DFT results

Crystal	Case	Method	Remark	(0/-4) charge transition level above the VBM at +1% strain under uniaxial stress along [100], most favorable defect orientation [eV]
anatase (TiO2)	V_Ti, most stable geometry for each charge state	HSE06	an unsure charge correction; a doubtful state; the supercell may bias an open shell's anisotropy; not checked against measurements	1.848